Crystal  Space group  Theory  Remark  Result
Fr₃Hg₂Cl₂F₅  I4/mmm  HSE06  -  calculated direct band gap 3.82 eV; calculated Eg (with SOC) 2.85 eV; calculated min. direct gap (incl. SOC) 3.54 eV
AuCu3-type PuPt₃  -  r2SCAN  -  color coordinate L* 81; colour parameter a* -3; CIE 1976 b* coordinate -1; CIELAB chroma C* 3
CuSb₂F₁₂ (copper(II) hexafluoroantimonate)  P1̄  r2SCAN+rVV10  -  stiffness coefficient c11 42.6 GPa; stiffness coefficient c12 17.9 GPa; stiffness coefficient c13 15.2 GPa; stiffness coefficient c22 79.4 GPa; stiffness coefficient c23 19.4 GPa; stiffness coefficient c33 45.4 GPa
CsDy(SeO₄)₂  P3̄  HSE06  4f levels left out  calculated direct band gap 6.24 eV
Ca₂Rh₄PdSb₃  P4̄m2  r2SCAN  metallic, and in good metals electrons carry most of the heat  K/G 4.25; compressional wave velocity 4.38 km/s; transverse elastic wave velocity vt 1.85 km/s; average elastic wave velocity vm 2.09 km/s; T_Debye 229 K; κph,min 0.61 W/m·K
NiZn₁₅  P6̄m2  r2SCAN  -  G 51.4 GPa; Young's modulus E 132 GPa; Poisson's coefficient ν 0.29; ρ 7.92 g cm⁻³; K 105 GPa; AU 0.28
La₄As₃Se  P2/c  r2SCAN+rVV10  -  free-carrier plasma frequency 3.29 eV; RMS Fermi velocity 6.76 ×10⁵ m/s; electrical resistivity times electron MFP 31.0 ×10⁻¹⁶ Ω m²; smallest intraband plasma frequency 3.22 eV; Drude plasma energy (maximum over directions) 3.39 eV; resistivity × MFP along the best axis 29.7 ×10⁻¹⁶ Ω m²
SrPtBi  I4₁md  r2SCAN+rVV10  -  number of electrons in occupied 5d states per Pt atom 9.3; EF-referenced center of mass of the occupied Pt 5d partial DOS -2.80 eV; number of electrons in occupied 6s states per Bi atom 1.8; EF-referenced center of mass of the occupied Bi 6s partial DOS -11.27 eV; number of electrons in occupied 6p states per Bi atom 4.0; EF-referenced center of mass of the occupied Bi 6p partial DOS -2.73 eV
PdSeICl  P1̄  r2SCAN+rVV10  -  Vzz at the Cl nucleus -10.6 ×10²¹ V/m²; ηQ(Cl) 0.54; size of the Cl NMR quadrupolar coupling CQ 20.9 MHz; highest Cl NQR frequency 10.9 MHz
CsCuS₄  P2₁2₁2₁  r2SCAN+rVV10  -  number of electrons in occupied 5p states per Cs atom 6.0; VBM-referenced center of mass of the occupied Cs 5p partial DOS -8.27 eV; number of electrons in occupied 3d states per Cu atom 9.7; VBM-referenced center of mass of the occupied Cu 3d partial DOS -1.86 eV; number of electrons in occupied 3p states per S atom 4.4; VBM-referenced center of mass of the occupied S 3p partial DOS -3.74 eV
Tl₃CuMn₂Cl₈  P3̄m1  r2SCAN+U+rVV10  -  Vzz at the Cu nucleus -0.88 ×10²¹ V/m²; ηQ(Cu) 0.02; size of the Cu NMR quadrupolar coupling CQ 4.70 MHz; highest Cu NQR frequency 2.35 MHz; Vzz at the Mn nucleus -3.37 ×10²¹ V/m²; ηQ(Mn) 0.00
Ag9In2Bi  P4/mmm  r2SCAN  -  average partial charge on silver by Bader partitioning -0.11 e; average partial charge on indium by Bader partitioning 0.44 e; average partial charge on bismuth by Bader partitioning 0.10 e
Na₂SnGeO₅  P4/nmm  r2SCAN  -  number of electrons in occupied 4p states per Ge atom 1.0; VBM-referenced center of mass of the occupied Ge 4p partial DOS -3.86 eV; number of electrons in occupied 2p states per O atom 5.1; VBM-referenced center of mass of the occupied O 2p partial DOS -1.95 eV
C₁₀H₁₈O₄  P1̄  HSE06  -  calculated electronic band gap 6.68 eV
Ba₂Au₃Sn₄Ge  P4̄m2  r2SCAN  -  color coordinate L* 79; colour parameter a* 0.00; CIE 1976 b* coordinate 2; CIELAB chroma C* 2
LiH₃As₂O₇  C2/m  r2SCAN shifted to the HSE06 gap  -  589 nm refractive index for polarization 13° off the c-axis 1.66; real part of the refractive index for E ∥ b at 589 nm 1.67; n(589 nm) at 13° from the a axis 1.69
Rb₂CuCl₄·2H₂O  P4₂/mnm  r2SCAN  -  site-resolved magnetic moment (Cu) 0.67 μB
NpV₂O₆  C2/m  r2SCAN+U  -  ΔEf -2.85 eV atom⁻¹
FrVMo₂O₈  P3̄m1  r2SCAN+U  -  ΔEf -2.17 eV atom⁻¹
Ba3Pt3Zn  Cmcm  r2SCAN  -  average imaginary part of the interband relative permittivity (800–2500 nm) 27
LaPtAuIn₂  P4/nmm  r2SCAN  -  average volume per atom 23.5 Å³/atom
GdCr₄Al₈  I4/mmm  r2SCAN  -  d ln M/d ln V 0.67; K 95.9 GPa
Mg₄CuAg  I422  r2SCAN  -  average volume per atom 19.1 Å³/atom
NaMnI₃  P2₁/m  r2SCAN+U+rVV10 shifted to the HSE06 gap  -  lowest photon energy with direct absorption coefficient α_dir ≥ 1 μm⁻¹ 4.06 eV; calculated E_onset − Eg 0.41 eV; lowest photon energy with direct absorption coefficient α_dir ≥ 10 μm⁻¹ 4.43 eV; 589 nm absorption coefficient due to k-conserving transitions 0.00 per μm; maximum theoretical PV efficiency for a 0.5-micrometer-thick absorber (direct absorption only) 0.1 %
K3Li2PdF9  P-3m1  r2SCAN + SOC  -  spin splitting of the valence band 0.00 meV; spin-splitting parameter α of the valence band 0.00 eV Å; spin splitting of the conduction band 0.00 meV; spin-splitting coefficient α for conduction electrons 0.00 eV Å
Cu5Sn  Cmmm  r2SCAN  -  Cu–Cu nearest-neighbor distance 2.50 Å; shortest Cu–Sn distance 2.67 Å
Mg₅Pd₃Ag  P6₃/mcm  r2SCAN  -  imaginary part of the interband dielectric function at 0.5 eV 128; imaginary part of the interband dielectric function at 0.75 eV 44; imaginary part of the interband dielectric function at 1 eV 20; imaginary part of the interband dielectric function at 1.25 eV 10; imaginary part of the interband dielectric function at 1.5 eV 6.9; imaginary part of the interband dielectric function at 2 eV 5.6
Cs4NaCuO2Se  P4/mmm  r2SCAN + SOC  -  r2SCAN band gap with spin-orbit coupling 1.21 eV
CrPaSiO6  P-31c  r2SCAN+U shifted to the HSE06 gap  -  refractive index for 589 nm light polarised normal to the c axis 2.23; c-axis refractive index at 589 nm 2.06
TlInGeSe₃  P2₁/m  r2SCAN+rVV10  -  convex hull distance ΔE_hull 30 meV per atom; energy of cohesion 3.36 eV atom⁻¹; ρ 6.40 g cm⁻³; formation energy with SOC -0.471 eV atom⁻¹
CuTcCl₆  C2/m  r2SCAN+U+rVV10  -  magnetization M 0.00 μ_B/atom
Na2Pb(BO3)2  R-3  r2SCAN  -  number of electrons in occupied 6s states per Pb atom 0.9; VBM-referenced center of mass of the occupied Pb 6s partial DOS -7.48 eV; number of electrons in occupied 6p states per Pb atom 0.9; VBM-referenced center of mass of the occupied Pb 6p partial DOS -4.31 eV; number of electrons in occupied 2p states per B atom 1.0; VBM-referenced center of mass of the occupied B 2p partial DOS -4.07 eV